Simulation summary

PBEsol run on BaSr2Ag6(10-10) slab (P6/mmm), 7.1 Å thin film (remark: doubtful) finished: workfunction = 3.39 eV
HSE06 run on La2Pd2Sn, (100) thin film, film thickness ~12 Å, plane indexed on the ordered lattice, Y replacing the outermost La atoms finished: workfunction = 3.11 eV
r2SCAN+SOC run on Sc4BBr3Cl2(010) slab (C2/m), 7.2 Å thin film finished: workfunction = 2.78 eV
PBEsol run on Y3Ni2CuAl3, (10-10) thin film, approximately 12 Å thick, indexed in the unit cell of the ordered structure finished: workfunction = 3.12 eV
r2SCAN+D3(BJ)+SOC run on YSc2N(11-20) slab (R-3m), 6.5 Å thin film finished: workfunction = 3.11 eV
vdW-DF-cx run on ordered Mg0.5Zn0.5La(110) slab (P4/mmm), 5.3 Å thin film finished: workfunction = 2.22 eV
PBEsol run on Ca2Cu4SiGe(10-10) slab (P-3m1), 3.5 Å thin film (remark: doubtful) finished: workfunction = 3.45 eV
r2SCAN+SOC run on SrIrIn2 (Cmcm), (001) surface, 8.0 Å film finished: workfunction = 3.79 eV
HISS run on Ba2Rh(11-20) slab (P-3m1), 8.8 Å thin film finished: workfunction = 2.35 eV
r2SCAN+rVV10 run on YbNi4P2(001) slab (P4_2/mnm), 5.3 Å thin film finished: workfunction = 4.04 eV
PBEsol run on Zr4CoGa(101) slab (P4/mcc), 8.3 Å thin film finished: workfunction = 3.72 eV
HSE06 run on MoPt2Si2Ge(110) slab (Pmc2_1), 9.8 Å thin film finished: workfunction = 4.79 eV
r2SCAN+SOC run on TaPd(100) slab (P4/nmm), 6.6 Å thin film finished: workfunction = 4.00 eV
r2SCAN run on Sc4FeGa3(110) slab (P4/mmm), 4.5 Å thin film finished: workfunction = 3.43 eV
r2SCAN run on Mn2GaGe(110) slab (I4mm), 3.8 Å thin film finished: workfunction = 4.51 eV
PBEsol run on Rh3CoGa4(110) slab (P4/mmm), 4.2 Å thin film finished: workfunction = 4.82 eV